Calculated properties

r2SCAN meta-GGA run on Rh4CuZn3 (I4/mmm) finished: bare conduction-electron plasma energy E_p = 5.51 eV, minimum unscreened plasma energy over polarizations = 5.18 eV, position of the lowest plasmon resonance = 19.10 eV, −ε′/ε″ (633 nm) = 0.22, opaque-surface solar absorptance α_sol = 33 %, light transmittance τ_v of a 10 nm layer = 30 %
r2SCAN meta-GGA run on Ca2Mg3Zn4 (#64) finished: bare conduction-electron plasma energy E_p = 4.22 eV, minimum unscreened plasma energy over polarizations = 3.92 eV, position of the lowest plasmon resonance = 11.24 eV, −ε′/ε″ (633 nm) = 1.2, opaque-surface solar absorptance α_sol = 25 %, light transmittance τ_v of a 10 nm layer = 30 %
r²SCAN+rVV10 run on Sn2TeSe2 (#71) finished: bare conduction-electron plasma energy E_p = 3.77 eV, minimum unscreened plasma energy over polarizations = 3.10 eV, position of the lowest plasmon resonance = 15.94 eV, opaque-surface solar absorptance α_sol = 53 %, light transmittance τ_v of a 10 nm layer = 28 %, spectral width of the indefinite-permittivity range = 0.25 eV
r2SCAN meta-GGA run on ScMo6S8 (#148) finished: bare conduction-electron plasma energy E_p = 1.59 eV, minimum unscreened plasma energy over polarizations = 1.03 eV, position of the lowest plasmon resonance = 21.57 eV, opaque-surface solar absorptance α_sol = 58 %, light transmittance τ_v of a 10 nm layer = 29 %, spectral width of the indefinite-permittivity range = 0.00 eV
r2SCAN meta-GGA run on Hf2Pd9Sb (#123) finished: bare conduction-electron plasma energy E_p = 2.55 eV, minimum unscreened plasma energy over polarizations = 1.64 eV, opaque-surface solar absorptance α_sol = 44 %, light transmittance τ_v of a 10 nm layer = 12 %, spectral width of the indefinite-permittivity range = 0.00 eV, average interband ε₂ between 800 and 2500 nm = 27
r2SCAN meta-GGA run on Sr2AuSi (#38) finished: bare conduction-electron plasma energy E_p = 2.82 eV, minimum unscreened plasma energy over polarizations = 1.73 eV, position of the lowest plasmon resonance = 10.71 eV, opaque-surface solar absorptance α_sol = 56 %, light transmittance τ_v of a 10 nm layer = 40 %, spectral width of the indefinite-permittivity range = 0.00 eV
r2SCAN meta-GGA run on Mg4ZrTa3N8 (#166) finished: bare conduction-electron plasma energy E_p = 4.71 eV, minimum unscreened plasma energy over polarizations = 2.77 eV, position of the lowest plasmon resonance = 2.02 eV, photon-energy span of the clear window above the plasmon = 0.84 eV, opaque-surface solar absorptance α_sol = 51 %, light transmittance τ_v of a 10 nm layer = 94 %
r2SCAN meta-GGA run on ZrMnRh2 (#225) finished: bare conduction-electron plasma energy E_p = 3.75 eV, position of the lowest plasmon resonance = 12.65 eV, −ε′/ε″ (633 nm) = 0.08, opaque-surface solar absorptance α_sol = 44 %, light transmittance τ_v of a 10 nm layer = 27 %, average interband ε₂ between 800 and 2500 nm = 37
r²SCAN+rVV10 run on La2AsSe (#166) finished: bare conduction-electron plasma energy E_p = 4.33 eV, position of the lowest plasmon resonance = 1.46 eV, photon-energy span of the clear window above the plasmon = 0.53 eV, opaque-surface solar absorptance α_sol = 59 %, light transmittance τ_v of a 10 nm layer = 66 %, spectral width of the indefinite-permittivity range = 0.00 eV
r2SCAN meta-GGA run on BaMgIr (#129) finished: bare conduction-electron plasma energy E_p = 4.07 eV, minimum unscreened plasma energy over polarizations = 2.82 eV, position of the lowest plasmon resonance = 8.45 eV, opaque-surface solar absorptance α_sol = 48 %, light transmittance τ_v of a 10 nm layer = 25 %, spectral width of the indefinite-permittivity range = 0.10 eV
r2SCAN meta-GGA run on SrV2As2 (#139) finished: bare conduction-electron plasma energy E_p = 2.93 eV, minimum unscreened plasma energy over polarizations = 1.86 eV, position of the lowest plasmon resonance = 15.71 eV, opaque-surface solar absorptance α_sol = 60 %, light transmittance τ_v of a 10 nm layer = 46 %, spectral width of the indefinite-permittivity range = 0.00 eV
r2SCAN meta-GGA run on Ca2TiIr3Ge4 (#115) finished: bare conduction-electron plasma energy E_p = 4.32 eV, minimum unscreened plasma energy over polarizations = 2.27 eV, position of the lowest plasmon resonance = 17.48 eV, −ε′/ε″ (633 nm) = 0.39, opaque-surface solar absorptance α_sol = 40 %, light transmittance τ_v of a 10 nm layer = 31 %
r2SCAN meta-GGA run on Au2HfAl (Fm-3m) finished: bare conduction-electron plasma energy E_p = 5.88 eV, position of the lowest plasmon resonance = 13.23 eV, −ε′/ε″ (633 nm) = 0.22, opaque-surface solar absorptance α_sol = 41 %, light transmittance τ_v of a 10 nm layer = 24 %, average interband ε₂ between 800 and 2500 nm = 19
r2SCAN meta-GGA run on Ni2Rh5Pt (I4/mmm) finished: bare conduction-electron plasma energy E_p = 6.91 eV, minimum unscreened plasma energy over polarizations = 6.83 eV, position of the lowest plasmon resonance = 8.49 eV, −ε′/ε″ (633 nm) = 0.97, opaque-surface solar absorptance α_sol = 20 %, light transmittance τ_v of a 10 nm layer = 13 %
r2SCAN meta-GGA run on Mg8Pd2In3 (#65) finished: bare conduction-electron plasma energy E_p = 5.26 eV, minimum unscreened plasma energy over polarizations = 3.92 eV, position of the lowest plasmon resonance = 10.65 eV, −ε′/ε″ (633 nm) = 0.92, opaque-surface solar absorptance α_sol = 24 %, light transmittance τ_v of a 10 nm layer = 23 %
r2SCAN meta-GGA run on ScBC (#71) finished: bare conduction-electron plasma energy E_p = 3.89 eV, minimum unscreened plasma energy over polarizations = 3.53 eV, position of the lowest plasmon resonance = 21.95 eV, −ε′/ε″ (633 nm) = 0.12, opaque-surface solar absorptance α_sol = 42 %, light transmittance τ_v of a 10 nm layer = 26 %